DFT results

According to r²SCAN, the intermetallic Mg3Rh4Cd(01-15) surface [R-3m, #166] has a surface formation energy of 1.8 J/m2.
At the r²SCAN+rVV10 level, the (131) facet of CaTi2O4 (calcium titanium oxide) [Cmcm, #63] shows a surface formation energy of 1.5 J/m2.
At the r²SCAN+rVV10 level, the t-zirconia(102) surface shows a surface formation energy of 1.7 J/m2. In the lab, ZrO2 (tetragonal, P42/nmc) shows a mean surface energy of 0.9 J/m² (nanostructure, surface enthalpy, nanocrystalline samples, area from XRD crystallite size, oxide melt solution calorimetry).
At the r²SCAN+rVV10 level, the CdIn4Sb4S(112) surface [I-4, #82] shows a surface formation energy of 0.6 J/m2.